A Zn atom (bonded to 3 O at 1.90 to 1.95 Å) in a-InGaZnO4 obtained at a quenching rate of 270 K ps⁻¹ (defect-free, quenched sample 4) was studied in r2SCAN (remark: such values missed their lab check; a learned potential made the glass), where its QCC C_Q for Zn-67 equals 50.2 MHz and its quadrupolar asymmetry equals 0.17.